Computed values

## Li4BaAl2P4 in No. 71
DFT-r2SCAN results
net magnetic moment: 0.0 μB/atom

## LiAsSe2 in Cc
DFT-r2SCAN results
net magnetic moment: 0.0 μB/atom

## Au2Hf2O5 in No. 10
DFT-r2SCAN results
net magnetic moment: 0.0 μB/atom

## Sb2B3N3Te2Br2 in No. 150
r²SCAN+rVV10 results
net magnetic moment: 0.0 μB/atom